Within r2SCAN+U+rVV10, NiV2O6 (C2/c) is found to have a bulk modulus K of 55 GPa.

wurtzite germanium carbide (P6_3mc) was studied in r2SCAN+rVV10, where its bulk modulus K equals 194 GPa.

Within DFT (r2SCAN), Sn7Co16Fe7NaP (F-43m) is found to have a bulk modulus K of 174 GPa.

ScTiSb (P63/mmc) was studied in r2SCAN+rVV10, where its bulk modulus K equals 84 GPa.

Within r2SCAN+rVV10, InGeAsO6 (P312) is found to have a bulk modulus K of 202 GPa.

Ni6LiI12Br (R-3) was studied in r2SCAN+rVV10, where its bulk modulus K equals 25 GPa.

Within DFT (r2SCAN), Li2CrO4 (dilithium chromate) (Fd-3m) is found to have a bulk modulus K of 78 GPa.

Bi3LuO6 (P-1) was studied in r2SCAN+U, where its bulk modulus K equals 36 GPa.

Within DFT (r2SCAN), TlZrSc2P2S2 (R-3m) is found to have a bulk modulus K of 79 GPa.

LaCuZn4 (P-6m2) was studied in DFT (r2SCAN), where its bulk modulus K equals 87 GPa.

MnCuO3 (P-1) was studied in r2SCAN+U, where its bulk modulus K equals 177 GPa.

Cu4La3Si4 (Immm) was studied in DFT (r2SCAN), where its bulk modulus K equals 77 GPa.